The Li_i defect in 1T-platinum disulfide (in the growth environment that most promotes this defect) was studied in r2SCAN+rVV10 with HSE06 band edges, where its formation energy for E_F in the middle of the band gap equals 0.55 eV.